cyclo[C(CHCH$_{3}$)CHCHCHCHCH]_ad + O_ad → cyclo[C(CHCH$_{2}$)CHCHCHCHCH]_ad + OH_ad on the (0001) surface of Ru by RPBE//rev-vdW-DF2 (remark: not checked against measurements) -> energy change of the surface reaction, each species adsorbed on its own 0.57 eV
Mo(110) with 0.9 Cl per nm² on its terrace, etch step *MoOCl3 + *Cl → MoOCl4(g) (the Mo is an adatom, and takes Cl from the terrace), 1.12 nm² cell by RPBE//r2SCAN+rVV10 (remark: not checked against measurements) -> reaction energy with the separated products as the final state 4.68 eV, energy of reaction forming the adsorbed product, lowest-energy structure found 0.81 eV, product desorption energy, starting from its lowest-energy adsorption mode found 3.87 eV
reaction Si(CH3)2(N(C(CH3)(NCH(CH3)2))(CH(CH3)2))* → Si(CH3)(N(C(CH3)(NCH(CH3)2))(CH(CH3)2))* + CH3* on Cu(111) by rev-vdW-DF2 (remark: not checked against measurements) -> energy change of the surface reaction, each species adsorbed on its own 0.80 eV
Si$_{30}$C$_{10}$O$_{55}$H$_{30}$ supercell representing OSG (SiCOH) with 1 terminal methyl per 3 Si, reaction Si-CH3 + H2O → Si-OH + CH4 of one molecule with one Si-CH3 bond, lowest found in a search over such bonds by PBE0-D3(BJ) on r2SCAN+rVV10 geometries (remark: the same calculation in r2SCAN+rVV10 missed its lab check on reaction energies; the glass is a bond-switching model) -> reaction energy (relative to the gas-phase molecule and pristine glass, by-product in the gas phase, negative if exothermic) -1.30 eV
reaction Ru(CH3NC(CH3)NCH2)(Me-amd)* → Ru(Me-amd)* + CH3NC(CH3)NCH2* on Ru/Si-terminated CsCl-type RuSi(110), Me-amd: N,N'-dimethylacetamidinate by rev-vdW-DF2 (remark: this method puts whole depositions too far uphill) -> energy change of the surface reaction, each species adsorbed on its own 0.47 eV
adsorbate-free Si(100)-p(2×2), buckled dimers, etch step (*Si)2(*SiBr)SiBr → (*Si)2SiBr2 + *Si (Br moving from its neighbour; once the site has reacted with 1 Br2), 1.18 nm² cell by rev-vdW-DF2//r2SCAN+rVV10 (remark: not checked against measurements; other bonds change too) -> reaction energy (to the product, at the best site found) 2.22 eV
the reaction H2* + F* → HF* + H* on Rh(111) by optB88-vdW//rev-vdW-DF2 (remark: not checked against measurements) -> energy change of the surface reaction, each species adsorbed on its own -0.33 eV
surface reaction Al(CH$_{3}$CH(CH$_{2}$)CH$_{3}$)2F(ads) → Al(CH$_{3}$CH(CH$_{2}$)CH$_{3}$)2(ads) + F(ads) on aluminum-terminated γ-TiAl(110) by r2SCAN+rVV10//rev-vdW-DF2 (remark: this method puts whole depositions too far uphill; the slab's lower magnetic state isn't used) -> energy change of the surface reaction, each species adsorbed on its own 0.50 eV
amorphous HfO$_{2}$ with 6.7×10¹⁴ OH/cm², reaction O-[C8H11O2Si]* + Hf(NMe2)4 → O-Hf(NMe2)3* + [C8H11O2Si]NMe2* (Hf(NMe2)4 = tetrakis(dimethylamido)hafnium) at a full inhibitor layer of trimethoxy(phenyl)silane (bound by SiPh(OMe)3 + H* → SiC8H11O2* + CH4O; 2.5 per nm²), less one molecule per cell,, 1.19 nm² cell by HSE06-D3(BJ)//r2SCAN+rVV10 (remark: not checked against measurements; one patch of a glass that a learned potential made; the reference layer relaxed to a lower form) -> reaction energy before product desorption, relative to the separated reactants 0.17 eV
surface reaction CH$_{2}$CO_ads → CH$_{2}$_ads + CO_ads over Ir(111) by RPBE//rev-vdW-DF2 (remark: not checked against measurements) -> energy change of the surface reaction, each species adsorbed on its own -1.05 eV
clean (110) surface of tungsten, reaction Mo(NMe2)4 → C8H23MoN4* + H* (by C-H scission; Mo(NMe2)4 = tetrakis(dimethylamido)molybdenum) at a full inhibitor layer of aniline (bound by aniline → C6H6N* + ½ H2; 2.0 per nm²), 1.48 nm² cell by r2SCAN+rVV10 (remark: not checked against measurements) -> reaction energy before product desorption, relative to the separated reactants -1.27 eV
amorphous Si$_{3}$N$_{4}$ film surface with NH$_{2}$ and NH site densities of 4.3 and 4.3 nm⁻², respectively, reaction N-H* + Ru(EtCp)2 → N-Ru(EtCp)* + EtCpH (Ru(EtCp)2 = bis(ethylcyclopentadienyl)ruthenium) at a full inhibitor layer of dichlorodimethylsilane (bound by SiMe2Cl2 + H* → SiC2H6Cl* + HCl; 2.6 per nm²), 1.16 nm² cell by rev-vdW-DF2//r2SCAN+rVV10 (remark: not checked against measurements; its edge-sharing tetrahedra may be unusually reactive; one patch of a glass that a learned potential made; the slab has a lower form) -> reaction energy before product desorption, relative to the separated reactants 3.12 eV
the reaction SiHOC(CH3)(CHC(CH3)(O))* → acac* + SiH* on Ni(111), acac: acetylacetonate by rev-vdW-DF2 (remark: not checked against measurements) -> energy change of the surface reaction, each species adsorbed on its own 0.38 eV
clean TiN(100), reaction MoO2Cl2 → MoO2Cl2* (between the inhibitors) at a full inhibitor layer of butylamine (bound by BuNH2 → C4H10N* + ½ H2; 5.6 per nm²), 1.78 nm² cell by rev-vdW-DF2//r2SCAN+rVV10 (remark: not checked against measurements) -> reaction energy before product desorption, relative to the separated reactants -2.55 eV
reaction Ni(tmeda)Cl2* + SiH3* → Ni(tmeda)Cl* + SiH3Cl* on Ni/Si-terminated NiSi(111), tmeda: tetramethylethylenediamine by optB88-vdW//rev-vdW-DF2 (remark: this method puts whole depositions too far uphill) -> energy change of the surface reaction, each species adsorbed on its own -0.64 eV
otherwise hydrogen-covered (000-1) face of 4H-SiC with bilayer steps, reaction Cl* + H* → HCl(g) (recombinative desorption) at an atom of a step's edge and a top atom bonded to it (Si-Cl and C-H), 2.62 nm² cell by r2SCAN+rVV10 (remark: not checked against measurements) -> energy change of reaction, final state = separated products 3.96 eV, surface reaction energy excluding product desorption 3.61 eV, energy of desorption of the gaseous product 0.35 eV
the reaction Sc(N(CH3)2)* → Sc(CH3NCH2)* + H* on Al/Sc-terminated Al3Sc(111) by optB88-vdW//rev-vdW-DF2 (remark: this method puts whole depositions too far uphill) -> energy change of the surface reaction, each species adsorbed on its own 0.01 eV
Si$_{0.5}$Ge$_{0.5}$(100)-(2×1) surface, each dimer atom capped by one F, etch step (*Ge)SiF3 + F(g) → *Ge• + SiF4(g) (F• breaking the last Si-Ge back bond, from the Si side; once the site has reacted with 2 F2), at a site where one Si atom starts bonded to F at 1.56, F at 1.59, F at 1.59, Ge at 2.36 Å, 1.22 nm² cell by HSE06-D3(BJ)//r2SCAN+rVV10 (remark: not checked against measurements; one random arrangement of the alloy) -> energy change of reaction, separated reactants to products after desorption -4.20 eV
the reaction CHCHCCHCHC* → CHCCHCHC* + CH* on Co(0001) by optB88-vdW//rev-vdW-DF2 (remark: not checked against measurements) -> energy change of the surface reaction, each species adsorbed on its own -0.21 eV
reaction Hf(N(CH3)2)(NH3)* → Hf(HN(CH3)2)(NH2)* on Hf/N-terminated HfN(100) by RPBE//rev-vdW-DF2 (remark: this method puts whole depositions too far uphill; the program warned about an electronic state) -> energy change of the surface reaction, each species adsorbed on its own -0.35 eV
the reaction Mo(PF3)4* → Mo(PF3)3* + PF3* on Si-terminated hexagonal MoSi2(10-11) by RPBE//rev-vdW-DF2 (remark: this method puts whole depositions too far uphill) -> energy change of the surface reaction, each species adsorbed on its own -1.32 eV
surface reaction CH$_{3}$NH$_{2}$* → CH$_{2}$NH$_{2}$* + H* on the Si-terminated IrSi(011) surface (axes b < a < c) by rev-vdW-DF2 (remark: not checked against measurements) -> energy change of the surface reaction, each species adsorbed on its own 0.40 eV
bare a-Al$_{2}$O$_{3}$, reaction [C4H12NSi]* + Hf(NMe2)4 → NMe2* + [C4H12NSi]Hf(NMe2)3* (Hf(NMe2)4 = tetrakis(dimethylamido)hafnium) at a full inhibitor layer of (dimethylamino)trimethylsilane (bound by SiMe3(NMe2) → SiC4H12N* + CH3*; 0.9 per nm²), 1.11 nm² cell by rev-vdW-DF2//r2SCAN+rVV10 (remark: not checked against measurements; one patch of a glass that a learned potential made) -> reaction energy before product desorption, relative to the separated reactants -0.66 eV
RuAl(110) with 4.0 F per nm² on its terrace, etch step *AlF + *F → AlF2(g) (the Al is an adatom, and takes F from the terrace), 1.00 nm² cell by r2SCAN+rVV10 (remark: not checked against measurements; r2SCAN+rVV10's magnetism here may be an artefact; the open-shell product is less sure) -> reaction energy with the separated products as the final state 3.00 eV
the reaction AlH(CH3)2* + TaCl5* → AlH(CH3)2Cl* + TaCl4* on Al-terminated Al3Ta(110) by optB88-vdW//rev-vdW-DF2 (remark: this method puts whole depositions too far uphill; the program warned about an electronic state) -> energy change of the surface reaction, each species adsorbed on its own -0.91 eV
reaction Mo(OH)* → Mo* + OH* on Mo/N-terminated β-Mo2N(001) by r2SCAN+rVV10//rev-vdW-DF2 (remark: this method puts whole depositions too far uphill) -> energy change of the surface reaction, each species adsorbed on its own 0.82 eV
methylated amorphous SiO$_{2}$ as a model for SiOCH, with 2.8 Si–CH$_{3}$ nm⁻² and 1.4 OH nm⁻², reaction Si(OH)(OtBu)3 → C12H27O4Si* + H* (by O-H scission, opening one of the surface's Si-O bonds; Si(OH)(OtBu)3 = tris(tert-butoxy)(hydroxy)silane), 1.45 nm² cell by HSE06-D3(BJ)//r2SCAN+rVV10 (remark: not checked against measurements; one patch of a glass that a learned potential made; the slab may have a lower form) -> reaction energy to the adsorbed products relative to the separated reactants (annealed surface) -1.87 eV
dissociation of adsorbed Al(CH$_{3}$CH(CH$_{2}$)CH$_{3}$)3 into adsorbed Al(CH$_{3}$CH(CH$_{2}$)CH$_{3}$)2 and CH$_{3}$CH(CH$_{2}$)CH$_{3}$ on Al/Ir-terminated IrAl(110) by r2SCAN+rVV10//rev-vdW-DF2 (remark: this method puts whole depositions too far uphill) -> energy change of the surface reaction, each species adsorbed on its own -1.13 eV
Cu2O(100) with 5.6 bridging OH per nm² (a model of copper's native oxide), carrying the product of Mo(CO)6 → Mo(CO)5* + CO, reaction Mo(CO)5* + H2 → Mo(CO)4(H2)* + CO, 1.43 nm² cell by r2SCAN+rVV10 (remark: not checked against measurements) -> reaction energy before product desorption, relative to the separated reactants 0.73 eV, ΔE$_{r}$ for non-interacting reactants going to non-interacting products 1.11 eV, energy required to desorb the gaseous product 0.38 eV
the reaction Co(Me-amd)* → Co* + Me-amd* on Si-terminated CoSi2(111), Me-amd: N,N'-dimethylacetamidinate by RPBE//rev-vdW-DF2 (remark: this method puts whole depositions too far uphill) -> energy change of the surface reaction, each species adsorbed on its own 0.54 eV
the reaction CH3C(CH2)CH2* → CH3C(CH)CH2* + H* on Si-terminated Mo3Si(110) by RPBE//rev-vdW-DF2 (remark: not checked against measurements) -> energy change of the surface reaction, each species adsorbed on its own 0.47 eV
reaction CH* → C* + H* on Si-terminated C54-TiSi2(111) by rev-vdW-DF2 (remark: not checked against measurements; the surface itself rearranges) -> energy change of the surface reaction, each species adsorbed on its own 0.15 eV